Q: What does DFT (LDA) give for ruthenium incorporated on the iron sublattice in Fe2Si3 in P-3m1 (1 in 18)?
A: The density of states N(E) averaged over approximately EF ± 0.4 eV is 0.611 states/eV per atom.

Q: What does DFT-r2SCAN give for a neutral platinum vacancy defect (6-fold site) in BaLaPt8B2 in P6/mmm (36-atom cell)?
A: The density of states N(E) averaged over approximately EF ± 0.4 eV is 0.351 states/eV per atom.

Task: estimate the PET-OMat-S (machine-learned potential) result for MgTaGe in P4/nmm.
Answer: wavenumber of the lowest-lying optical phonon at the Brillouin zone centre (negative if imaginary) 117.3 cm^-1

Q: What does DFT-r2SCAN give for CsVCl6 in C2/m?
A: The computed Eg (direct) is 1.026 eV.